- monoclinic VPd<sub>2</sub>Pt<sub>4</sub> (C2/m): r2SCAN mean atoms-in-molecules (AIM) charge on V 1.39 e, mean atoms-in-molecules (AIM) charge on Pd -0.15 e, mean atoms-in-molecules (AIM) charge on Pt -0.27 e
- orthorhombic TiCoAs (Pnma): r2SCAN elastic constant C<sub>44</sub> 100 GPa, elastic constant C<sub>55</sub> 114 GPa, elastic constant C<sub>66</sub> 120 GPa
- cubic La<sub>4</sub>Pd<sub>12</sub>Zn (Im-3m): r2SCAN V/N 18.6 Å3/atom
- tetragonal ScGaSn<sub>2</sub> (P4/mmm): r2SCAN density of states at the Fermi energy 0.43 per eV per atom
- orthorhombic Rb<sub>2</sub>HfO<sub>3</sub> (Cmcm): r2SCAN mean atoms-in-molecules (AIM) charge on Rb 0.84 e, mean atoms-in-molecules (AIM) charge on Hf 2.52 e, mean atoms-in-molecules (AIM) charge on O -1.40 e
- monoclinic EuZn<sub>2</sub>Sn<sub>2</sub> (P2<sub>1</sub>/m): r2SCAN N_5d(E<sub>F</sub>) of Eu in states/(eV·Eu atom) 0.16, N_4f(E<sub>F</sub>) of Eu in states/(eV·Eu atom) 0.18, N_3d(E<sub>F</sub>) of Zn in states/(eV·Zn atom) 0.005, N_5s(E<sub>F</sub>) of Sn in states/(eV·Sn atom) 0.031, N_5p(E<sub>F</sub>) of Sn in states/(eV·Sn atom) 0.21
- monoclinic NH<sub>4</sub>Y(SO<sub>4</sub>)<sub>2</sub>·H<sub>2</sub>O (P2<sub>1</sub>/c): r2SCAN elastic constant C<sub>44</sub> 27.8 GPa, elastic constant C<sub>55</sub> 26.6 GPa, elastic constant C<sub>66</sub> 12.0 GPa, elastic constant C<sub>15</sub> 1.2 GPa, elastic constant C<sub>25</sub> 2.3 GPa, elastic constant C<sub>35</sub> 8.6 GPa
- monoclinic Zr<sub>4</sub>CoCuAs<sub>2</sub> (Pm): r2SCAN mean atoms-in-molecules (AIM) charge on Zr 1.45 e, mean atoms-in-molecules (AIM) charge on Co -1.40 e, mean atoms-in-molecules (AIM) charge on Cu -1.23 e, mean atoms-in-molecules (AIM) charge on As -1.58 e
- rhombohedral KAtO<sub>3</sub> (R3m): r2SCAN conduction-band effective mass 0.36 m_e
- tetragonal BaSr<sub>8</sub> (I4/mmm): r2SCAN formation energy from the elements 0.01 eV per atom
- hexagonal ScTiAl (P6<sub>3</sub>/mmc): r2SCAN real part ε<sub>1</sub> of the complex permittivity for 633 nm light -1.7, absorptive part ε<sub>2</sub> of the complex permittivity for 633 nm light 22
- monoclinic Y<sub>2</sub>Te<sub>4</sub>O<sub>11</sub> (C2/c): r2SCAN electron DOS mass m<sub>de</sub> 4.3 m_e, effective DOS N<sub>c</sub> (T = 300 K) 2.2e+20 per cm³, energy separation between the two lowest conduction bands 0.00 eV, hole effective mass m<sub>p</sub>* 2.5 m_e, hole DOS mass m<sub>dh</sub> 2.9 m_e, hole effective density of states (Nv) at room temperature 1.2e+20 per cm³